Simulation summary

crystal & symmetry & theory & remark & result & experimental value \\
\hline
ZrV2 & P6/mmm & DFT-LDA & doubtful & average electron speed at the Fermi level 2.618 10⁵ m/s & - \\
trinickel aluminide (Ni$_{3}$Al) & I4/mmm, No. 139 & DFT (PBEsol) & - & average electron speed at the Fermi level 1.814 10⁵ m/s; G$_{Hill}$ 77.19 GPa; E$_{VRH}$ 205.4 GPa; elastic stiffness coefficient c$_{11}$ 276.6 GPa; elastic stiffness coefficient c$_{12}$ 141.5 GPa; elastic stiffness coefficient c$_{13}$ 188.1 GPa & Ni3Al (L1_2, Pm-3m): shear modulus 77.3 GPa, Young's modulus 203.1 GPa \\